Computed values

hybrid DFT (HSE06) run on Al2SbAs [P-4m2], Ru_{i} defect, ordered alloy, chemical potentials referenced to the elemental phases (remark: a lower state may be missing; a hybrid suits this metal reservoir poorly; not checked against measurements) finished: formation energy with the Fermi level at midgap = 1.32 eV, q minimizing the formation energy E_f(q) at EF = Eg/2 above the VBM = 1 e, formation energy E_f of the defect with charge +2 for a Fermi level at the top of the valence band = 0.52 eV, formation energy E_f of the defect with charge +1 for a Fermi level at the top of the valence band = 0.65 eV, formation energy E_f of the defect with charge 0 for a Fermi level at the top of the valence band = 1.42 eV
r²SCAN+rVV10 run on single C adatom on clean ZrN(100) (remark: this method missed its lab check on barriers; the program warned about an electronic state) finished: minimum activation energy for surface diffusion by hopping = 2.060 eV
TASK on r²SCAN geometries run on InAs (space group F-43m) doped with 5.6×10²⁰ cm⁻³ Hf occupying 3.12% of the In sublattice, periodically arranged neutral impurities, cell dimensions from r2SCAN+rVV10 for the undoped crystal, no spin-orbit interaction (remark: not checked against measurements; dopant states pin the Fermi level, so the carrier count is an estimate) finished: VBM shift upon doping, with host-core alignment = -0.115 eV, spectral weight retained by the valence band edge = 92 %, hafnium character of the valence band edge = 2.3 %, Ev(minority spin) − Ev(majority spin) = 0.010 eV, ΔE_CBM (doped minus undoped, host cores aligned) = 0.066 eV, Bloch spectral weight of the CB edge = 97 %
rev-vdW-DF2 run on CH3O/Rh(111) with 1.9 EtCp nm⁻² preadsorbed, supercell area of 1.57 nm² (remark: this method missed its lab check on clean surfaces) finished: formation energy relative to CH4(g), H2O(g) and H2(g) = 1.00 eV
RPBE on r²SCAN+rVV10 geometries run on short-circuited TiN(111)/wz-Al0.67Sc0.33N(0001)/TiN(111) heterostructure with each electrode terminated by its Ti plane, 8 cation planes thick, ordered alloy with zigzag chains of the rarer cation, rock-salt TiN strained to fit the film, single domain, with Al in place of the metal of the electrode's first plane at its top interface (remark: not checked against measurements; the electrode is strained by up to 5.6%; an interface reacted; such voltages were far off in lab checks, mostly with the wrong sign) finished: built-in potential at zero displacement field (top minus bottom electron barrier) = -0.10 V
r²SCAN molecular dynamics run on GaAs [F-43m], recoiling As atom, bonded to 4 Ga, 144-atom cell at 0 K, kicked about 3° off [110], 33° from pointing at a bonded neighbour, on a line that passes 0.2 Å from the As atom 4.0 Å ahead finished: peak kinetic energy of any non-PKA atom (15.7 eV recoil) = 4.1 eV
HSE06-D3(BJ)//r²SCAN+rVV10 run on Cl-terminated Si(100)-(2×1) (one Cl per dimer atom), etch step (*O)2(*SiCl)SiCl → the surface without it + SiCl2(g) (SiCl2 leaving, with its neighbour's Cl; O inserted in two of its back bonds), cell area 1.18 nm² (remark: r2SCAN+rVV10 missed its lab check on desorption; for the first to leave a perfect terrace; other bonds change too) finished: net energy change of the reaction ending in isolated products = 3.89 eV
r²SCAN+rVV10 run on (110) surface of CuCl, top Cu atom (originally bonded to 3 Cl) carrying 1 tfac (the surface has 1 Cl fewer; tfac = trifluoroacetylacetonate), 1.60 nm² supercell (remark: the whole slab distorted, so it may not be the real surface) finished: atomic charge of Cu from Bader analysis = 0.69 e, sum of the Bader charges of the ligands = -0.81 e, distance the Cu atom is displaced outwards = -0.10 Å, smallest bond length linking the copper atom to the surface = 2.23 Å, number of surface bonds retained by the Cu atom = 2
transition-state theory on RPBE with rev-vdW-DF2's prefactor run on single H adatom on clean RuO2(110) (remark: the same calculation in r2SCAN+rVV10 missed its lab check on barriers; the slab's magnetism may be an artefact) finished: k_hop,2 per path, second-easiest direction (T = 25 °C) = 2.4e-23 s⁻¹, k_hop,2 per path, second-easiest direction (T = 100 °C) = 3.7e-16 s⁻¹, k_hop,2 per path, second-easiest direction (T = 250 °C) = 6.1e-08 s⁻¹, k_hop,2 per path, second-easiest direction (T = 400 °C) = 0.0022 s⁻¹
HSE06 ΔSCF on r²SCAN+rVV10 geometries run on AlN(10-10) with one NH2 on each surface Al atom and one H on each surface N atom, Al atom (bonded to 3 C, and to N of the surface) of intact adsorbed AlMe3, coverage 1.08 × 10¹⁴ cm⁻² (remark: its lab check passed, but had no case like this) finished: Al 2p3/2 chemical shift referenced to the substrate's own Al 2p3/2 line = -1.20 eV
HSE06 on r²SCAN+rVV10 geometries run on wurtzite AlN with Mg on 16.7% of the cation sites and Ti on 16.7% of the cation sites, (0001) film at -3% biaxial strain, one quasi-random Al32Mg8Ti8N48 cell, lowest unconstrained path found for polarization reversal in 48 formula units finished: theoretical E_gap (at the transition state) = 2.75 eV
DFT (r2SCAN) run on w-indium nitride, Li_{i} defect finished: r_min(Li–N), charge state q = +1 = 2.04 Å
r²SCAN+rVV10 with HSE06 band edges run on CdMg3Te4 [P-43m], H_{i} defect, ordered alloy, chemical potentials referenced to the elemental phases (remark: a lower state may be missing; not checked against measurements) finished: formation energy with the Fermi level at midgap = 1.30 eV, q minimizing the formation energy E_f(q) at EF = Eg/2 above the VBM = 1 e
detailed balance with unit sticking on RPBE//rev-vdW-DF2 run on CH2CCH2 adsorbed on Al/Cu-terminated η2-CuAl(001) (axes b < c < a) (remark: the same calculation in rev-vdW-DF2 missed its lab check on binding energies) finished: log10 of the desorption rate constant in s⁻¹ at 200 °C = 1.4, log10 of the desorption rate constant in s⁻¹ at 300 °C = 4.3, log10 of the desorption rate constant in s⁻¹ at 400 °C = 6.2
ωB97M-V/C-PCM//B3LYP-D4 with no outer waters and a literature proton hydration energy run on electrode reaction [CuF2(H2O)4]⁺ + e⁻ = [CuF2(H2O)4] in aqueous solution (remark: the same calculation in ωB97M-V/SMD missed its lab check) finished: standard reduction potential E° versus the standard hydrogen electrode = 3.29 V
r²SCAN with a full core hole run on amorphous indium gallium zinc oxide with an atomic ratio of In:Ga:Zn = 2:1:3, O atom (neighbours Ga at 1.90 Å (which has 4 O), Zn at 2.04 Å (4 O), Zn at 2.19 Å (4 O), In at 2.21 Å (5 O); 2.19 Å from the defect) at an O vacancy (charge 0; the missing O was bonded to 3 In and 1 Zn; nearest metals In at 2.2 Å, In at 2.3 Å, Zn at 2.4 Å, Zn at 3.2 Å and Zn at 3.2 Å), 1 eV broadening, energies calibrated against the measured ZnO peak (remark: not checked against measurements; a learned potential made the glass; it may ionize in a larger cell; includes a lasting rearrangement of the glass) finished: O K-edge absorption cross section at the 1st of 2 peaks = 1.20 Mb, σ_abs at O K-edge peak 2 of 2 = 0.40 Mb